Calculated properties

Nb at the Mo position (Nb(Mo)) in C2MoSi (P-4m2) (1 of 8 replaced) was studied in MACE-MPA-0 (machine-learned potential), where its substitution energy equals -0.5 eV.

Te substituting for Se (next to 2 Mo and 1 W) in NbW2MoSe8 (Pmm2) (1 in 16) was studied in PBE (remark: doubtful: it includes the strain energy of another functional's geometry), where its substitution energy equals 0.7 eV.

Within LAK, B at the Si position (B(Si)) (site 3 of 7) in GeSi7 (P1) (1 of 28 replaced) (remark: doubtful: it includes the strain energy of another functional's geometry) is found to have a substitution energy of 1.1 eV.

Within PBE+D3(BJ), Pb at the Ga position (Pb(Ga)) (site 3 of 3) in InGa3Se4 (indium gallium selenide) (P3m1) (1 of 12 replaced) is found to have a substitution energy of 1.6 eV.